Computed values

When hexagonal AlZnEr (space group #194) is calculated with DFT (r2SCAN), the bulk modulus B0 is 79 GPa.
We ran DFT (r2SCAN) on Mg2AlCr3S8 (space group R-3m) and found that its bulk modulus B0 is 88 GPa.
When orthorhombic In3Pt2Sc3 (space group #63) is calculated with DFT (r2SCAN), the bulk modulus B0 is 93 GPa.
When triclinic SbAs3Se6 (space group #2) is calculated with r2SCAN+rVV10, the bulk modulus B0 is 20 GPa.
We ran DFT (r2SCAN) on BiZr4Te3 (space group Pmmn) and found that its bulk modulus B0 is 39 GPa.
When cubic perovskite BaMoO3 (space group Pm-3m) is calculated with DFT (r2SCAN), the bulk modulus B0 is 184 GPa.
When rhombohedral Mo3InMn2Se8 (space group #166) is calculated with DFT (r2SCAN), the bulk modulus B0 is 68 GPa.
When hexagonal GaZr3C2 (space group #194) is calculated with DFT (r2SCAN), the bulk modulus B0 is 155 GPa.
We ran DFT (r2SCAN) on monoclinic Th6N5 (space group #12) and found that its bulk modulus B0 is 138 GPa.
When orthorhombic NbCu2LaBa2O8 (space group #46) is calculated with r2SCAN+U, the bulk modulus B0 is 130 GPa.
We ran DFT (r2SCAN) on cubic PbS2 (space group #227) and found that its bulk modulus B0 is 32 GPa.
We ran r2SCAN+rVV10 on LuPrO3 perovskite and found that its bulk modulus B0 is 162 GPa.